DFT results

transition-state theory on HSE06-D3(BJ)//r2SCAN+rVV10 run on low-cristobalite SiO2(101) carrying 4.9 single silanol (≡Si–OH) sites per nm², etch step (*O)Si(OH)3 + HF(g) → *OH + SiF(OH)3(g) (HF breaking the last Si-O back bond; once the site has reacted with 2 H2O), 1.63 nm² surface cell (remark: r2SCAN+rVV10 missed its lab check on barriers) finished: log10 of the rate of crossing the barrier in s⁻¹ (from the gas at 1 Torr, per free site, 250 °C) = -6.9, log10 of the rate of crossing the barrier in s⁻¹ (from the gas at 1 Torr, per free site, 600 °C) = -3.4, log10 of the rate constant of crossing the barrier in s⁻¹ (from the adsorbed state, 25 °C) = -14.0, log10 of the rate constant of crossing the barrier in s⁻¹ (from the adsorbed state, 250 °C) = -2.8, log10 of the rate constant of crossing the barrier in s⁻¹ (from the adsorbed state, 600 °C) = 3.2